Simulation summary

At the r2SCAN level, LiFeF4 [I-4] shows a magnetic moment per atom of 0.83 μB/atom. According to r2SCAN, monocalcium aluminate [Fd-3m, No. 227] has a hole effective mass (harmonic mean over directions) of 2.785 m₀. According to HSE12, S7 Se1 Sn2 Ta2 [P3m1, No. 156] has a calculated E_g of 0.00 eV. At the r2SCAN level, Cl1 F1 Mg2 O8 Ru2 [Cm, No. 8] (remark: doubtful: the cell and its end members may not have kept one structure) shows a ΔH_mix relative to MgRuO4F (C2/m) and MgRuO4Cl (C2/m) of 3.951 meV atom⁻¹.